{"compound": "YSe (100) [Fm-3m] grown on Cu₂S (101) [P4₃2₁2]", "method": "r²SCAN+rVV10", "shortest distance across [Å]": 2.63, "interface dipole [eV]": -1.35}
{"compound": "GeAsSe (001) [Pnna] grown on Xe (111) [Fm-3m]", "method": "r²SCAN+rVV10", "work of separation [J/m²]": 0.146, "shortest distance across [Å]": 3.97, "interface dipole [eV]": 0.0825}
{"compound": "InSe (0001) [P6₃/mmc] grown on AgAlSe₂ (101) [I-42d]", "method": "r²SCAN+rVV10", "work of separation [J/m²]": 0.218, "shortest distance across [Å]": 2.79, "interface dipole [eV]": -0.353}
{"compound": "InGaP₂ (112) [P-4m2] [zincblende (110)] grown on Ca₃Ti₂O₇ (100) [Cmc2₁], fit 2", "method": "r²SCAN+rVV10", "work of separation [J/m²]": 0.577, "shortest distance across [Å]": 1.90, "interface dipole [eV]": 2.16}